DFT (PBEsol) gives the hafnium niobium molybdenum nitride HfNb₂MoN₄ (space group P2/m) a near-Fermi-level density of states (DOS, window half-width ≈ 0.2 eV) of 0.267 states/eV per atom.

PBE0@PBE gives the tungsten molybdenum oxide W₂MoO₉ (space group Cmmm) (+3.6% (001) biaxial strain) a calculated band gap of 2.42 eV.

MACE-MPA-0 (machine-learned potential) gives Be10ZnCdO12 (space group P1) (+1% biaxial strain in the (010) plane) a V/N of 8.3 A^3/atom.

DFT (PBEsol) predicts that the lanthanum copper aluminum oxide La₄CuAlO₈ (space group C2/m) (+1.2% (010) biaxial strain) has a V/N of 13.5 A^3/atom.